DFT-r2SCAN gives Na$_{2}$MgSi [P6$_{3}$/mmc, #194] (elements: metals) an energy cost of the most favourable interchange of two atoms of different species of 0.74 eV. r2SCAN+rVV10 gives Ge4SiS6 [Cc] an energy cost of the most favourable interchange of two atoms of different species of 0.94 eV. r2SCAN+rVV10 gives RbNbSe$_{2}$ [P2$_{1}$/m, #11] an energy cost of the most favourable interchange of two atoms of different species of 4.59 eV. DFT-HSE06 predicts that CdIn$_{2}$GeN$_{4}$ [I-42m, #121] has an energy cost of the most favourable interchange of two atoms of different species of 0.54 eV.